Calculated properties

Formula	Symmetry	System	Theory	Remark	Result
orthorhombic In2Ga2As2PSb	Cmm2	-	PBEsol	-	formation energy -0.18 eV per atom
tetragonal AgInCl4	I-4	at the lattice parameters of NaInCl4	HSE06	doubtful: it relaxed to a cell whose proportions differ from the given one's by over 8%	calculated energy gap 3.91 eV
trigonal Sc2GaAlN4	P3m1	-	RPA@r2SCAN	-	formation energy -1.36 eV per atom
rhombohedral AgSnP	R3m	-	PBEsol	-	low-frequency dielectric constant 12.4